crystal & symmetry & system & functional & density of states within about 0.2 eV of the Fermi energy [states/eV per atom] & strain energy [meV per atom] & direction-averaged in-plane stress σ$_{ip}$ (positive for tension) [GPa] \\
\hline
PdAg$_{2}$Ba & Cmcm & -0.8% biaxial strain in the (100) plane & SG4 & 0.382 & 0.639 & -0.395 \\